Calculated properties

With harmonic transition-state theory on optB88-vdW//rev-vdW-DF2, we obtain for the reaction AlH3(N(CH3)3)* → AlH2(N(CH3)3)* + H* on Ru(0001) precovered with 2.5 acac per nm² (1.59 nm² cell, acac: acetylacetonate) (remark: the same calculation in rev-vdW-DF2 missed its lab check on clean surfaces' barriers; may be too fast, as any rise to the separated fragments isn't counted) a log10 of the forward rate constant in s⁻¹ at 200 °C of 12.2, a log10 of the forward rate constant in s⁻¹ at 300 °C of 12.5, a log10 of the forward rate constant in s⁻¹ at 400 °C of 12.6 and a log10(reaction probability per collision from the gas) at 300 °C, site blocking by the layer ignored of 0.0.

Calculations on Ir(acac)(CO)2* → Ir(CH3C(O)CC(CH3)O)(CO)2* + H* on Ir(111) with 5.0 preadsorbed C2H5 per nm² (1.61 nm² cell, acac: acetylacetonate) with harmonic transition-state theory on optB88-vdW//rev-vdW-DF2 (remark: the same calculation in rev-vdW-DF2 missed its lab check on clean surfaces' barriers; the barrier may be too low, as DFT didn't follow the whole path; DFT didn't follow the whole path; may be too fast, as any rise to the separated fragments isn't counted) yield a log10 of the forward rate constant in s⁻¹ at 200 °C of -6.2, a log10 of the forward rate constant in s⁻¹ at 300 °C of -2.6, a log10 of the forward rate constant in s⁻¹ at 400 °C of 0.0 and a log10(reaction probability per collision from the gas) at 300 °C, site blocking by the layer ignored of -10.3.